Simulation summary

cubic RhAl (rhodium aluminide) [Pm3̄m], indium diffusion via vacancies, replacing rhodium, with a rhodium-site vacancy as its partner | RPBE on r²SCAN geometries (remark: the same calculation in r2SCAN missed its lab check; may not be converged with the cell's size; an upper bound) | activation energy of diffusion at a fixed vacancy concentration 2.81 eV
orthorhombic ZrSi₂ (zirconium disilicide) [Cmcm], tantalum diffusion via vacancies, replacing Zr, paired with a vacancy on the Zr sublattice, axis lengths c < a < b | RPBE on r²SCAN geometries (remark: the same calculation in r2SCAN missed its lab check) | activation energy of diffusion at a fixed vacancy concentration 4.72 eV